Calculated properties

formula	symmetry	theory	E_onset (direct absorption, α = 1/μm) [eV]	calculated optical absorption onset relative to E_g [eV]	E_onset (direct absorption, α = 10/μm) [eV]	α_dir(589 nm) [per μm]	η_max of an ideal 0.5 μm thick solar cell (direct transitions only) [%]
ytterbium plutonium oxide (YbPuO4)	R-3m, No. 166	r2SCAN shifted to the HSE06 gap	3.35	0.79	4.04	0.00	1.9
BaCu(CO3)F2	P6_3/m, No. 176	r2SCAN shifted to the HSE06 gap	3.95	0.11	4.00	0.00	0.0
Be(OH)2	P4_12_12, No. 92	r2SCAN shifted to the HSE06 gap	7.59	0.11	8.23	0.00	0.0
silver aluminum molybdenum oxide (AgAlMo2O8)	C2/c, No. 15	r2SCAN shifted to the HSE06 gap	4.43	0.07	4.61	0.00	0.0
cesium titanium fluoride (CsTiF5)	Immm, No. 71	r2SCAN shifted to the HSE06 gap	6.93	0.48	7.09	0.00	0.0
Li2V2O5F2	Cc, No. 9	r2SCAN shifted to the HSE06 gap	3.54	0.01	3.60	0.00	1.1
Tl(NH3)2F	C2/c, No. 15	r2SCAN+rVV10 shifted to the HSE06 gap	4.36	0.22	4.84	0.00	0.0
C22H14BrN3	Cc	r2SCAN+rVV10 shifted to the HSE06 gap	3.17	0.02	3.17	0.00	2.2
SiO2	C2/m, No. 12	r2SCAN shifted to the HSE06 gap	9.11	1.59	9.47	0.00	0.0
rubidium cobalt oxide (RbCoO2)	I-42d, No. 122	r2SCAN+U shifted to the HSE06 gap	2.81	0.01	3.08	0.00	6.0
sodium cadmium fluoride (Na2CdF4)	Pbam, No. 55	r2SCAN shifted to the HSE06 gap	6.80	0.70	7.39	0.00	0.0
sodium uranium oxide (Na5UO5)	C2/m, No. 12	r2SCAN+U shifted to the HSE06 gap	4.30	1.39	5.42	0.00	0.4
CsMnPO4	Pna2_1, No. 33	r2SCAN+U shifted to the HSE06 gap	5.61	0.63	7.25	0.00	0.0
barium scandium indium sulfide (Ba2ScInS5)	Cmc2_1, No. 36	r2SCAN+rVV10 shifted to the HSE06 gap	3.00	0.17	3.72	0.00	4.3
cesium strontium magnesium chloride (Cs3SrMg2Cl9)	P-3m1, No. 164	r2SCAN+rVV10 shifted to the HSE06 gap	6.66	0.30	7.44	0.00	0.0
UTeO6	P2_1/c, No. 14	r2SCAN shifted to the HSE06 gap	3.77	0.55	3.96	0.00	0.7